Formula; System; Functional; Remark; Result
wurtzite ZnO; Cu_Zn-Va_Zn complex, charge -1, spin 1, about Cs symmetry, nucleus: O with 1 Cu at 1.91 Å and 3 Zn at 2.01 to 2.03 Å, 1.91 Å from the atom with the most spin, mean of 2 alike; DD-PBE0 on HSE06 geometries; -; "Fermi contact hyperfine coupling a_iso of ¹⁷O -25.5 MHz; electron–nuclear dipolar coupling constant T for ¹⁷O (A∥ = A_iso + 2T) -17.2 MHz; nuclear quadrupole coupling constant of ¹⁷O -4.07 MHz; N↑ − N↓ in the atom's Voronoi cell 0.213 electrons"
bare W(110); reaction Si2Cl6 → Si2Cl5* + Cl*, 1.13 nm² cell, gas at 10 Pa; transition-state theory on optB88-vdW//r²SCAN+rVV10; "r2SCAN+rVV10 missed its lab check on sticking probabilities; a lower, reacted state exists; with estimated vibrations"; "common logarithm of the net per-site reaction rate in s⁻¹ at 150 °C, competition from other reactions ignored 3.9; common logarithm of the net per-site reaction rate in s⁻¹ at 250 °C, competition from other reactions ignored 3.2; common logarithm of the net per-site reaction rate in s⁻¹ at 350 °C, competition from other reactions ignored 2.6; common logarithm of the net per-site reaction rate in s⁻¹ at 450 °C, competition from other reactions ignored 2.2"
amorphous HfO2 with 6.7 OH per 100 Å² of surface; reaction SiMe3(NEt2) → SiMe3* + NEt2* (SiMe3(NEt2) = (diethylamino)trimethylsilane), 1.19 nm² cell; r²SCAN+rVV10; "this method missed its lab check on barriers; one patch of a glass that a learned potential made"; "surface reaction barrier starting from the adsorbed state 1.57 eV; E_TS relative to the separated reactants 0.46 eV"
a-Al2O3 functionalized with OH at 7.2 groups/nm²; "surface Al atom (bonded to 5 O, and to F of the adsorbate; 1.9 Å below the adsorbate-free surface's top heavy atom) beside intact adsorbed XeF2, coverage 0.90 per nm²"; HSE06 ΔSCF on r²SCAN+rVV10 geometries; "its lab check passed, but had no case like this; one small patch, and a learned potential made the glass; the surface is metastable, as it has a lower form; at best metastable, as a reacted form is lower"; E_B(Al 2p3/2) − E_B(substrate Al 2p3/2) 0.90 eV
gaseous Rh(O)H2⁻; singlet, anion of: dihydridooxorhodium; ωB97X-D3(BJ); -; zero-point vibrational energy 0.417 eV
amorphous In-Ga-Zn oxide (In:Ga:Zn = 5:1:6); "In atom (neighbours O at 2.12, 2.14, 2.16, 2.16 and 2.22 Å; nearest metal Zn at 3.05 Å; 2.89 Å from the defect) at interstitial H (charge +1; as a hydroxyl; nearest metals Zn at 2.6 Å, Ga at 2.7 Å, Zn at 2.8 Å, Zn at 2.8 Å and In at 2.9 Å)"; r2SCAN; "not checked against measurements; a learned potential made the glass; without the cell's charged background, about 0.2 eV higher per unit of positive charge; with the core hole its sign may differ"; "In 1s XPS binding energy shift (initial-state approximation) referenced to the mean of all In sites in the defect-free film 0.97 eV; initial-state In 1s core-level shift (CLS) from the same atom's binding energy in the pristine structure 0.45 eV"
gaseous C2F5⁻; singlet, anion of: pentafluoroethyl radical; ωB97X-D3(BJ); -; "minimum bond length d_min(C–F) 1.358 Å; longest C–F bond length 1.432 Å; carbon–carbon distance 1.526 Å"
amorphous 1:1:4 indium-gallium-zinc oxide; "Zn atom (bonded to 4 O; 3.97 Å from the defect) at interstitial H (charge +1; as a hydroxyl; nearest metals Zn at 2.5 Å, Zn at 2.5 Å, Zn at 2.6 Å, Zn at 2.7 Å and Ga at 3.2 Å)"; HSE06 on r²SCAN geometries; "such values missed their lab check; a learned potential made the glass"; ⁶⁷Zn quadrupole coupling C_Q (eQV_zz/h) -20.2 MHz